Calculated properties

Within r²SCAN+rVV10, an α-In2Se3-type monolayer of GaInS3 (S-Ga-S-In-S from the bottom) (the polar form is the one with its fourfold metal below, uniform polarization reversal at fixed lattice, starting with the fourfold metal below and sixfold above, s is the path length over all atoms) (remark: not checked against measurements) is found to have an energy relative to the start at s = 2.21 Å of 368.6 meV per 5-atom cell, an energy relative to the start at s = 2.55 Å of 463.0 meV per 5-atom cell, an energy relative to the start at s = 2.88 Å of 531.6 meV per 5-atom cell, an energy relative to the start at s = 3.18 Å of 557.9 meV per 5-atom cell, an energy relative to the start at s = 3.51 Å of 562.1 meV per 5-atom cell and an energy relative to the start at s = 3.85 Å of 560.6 meV per 5-atom cell.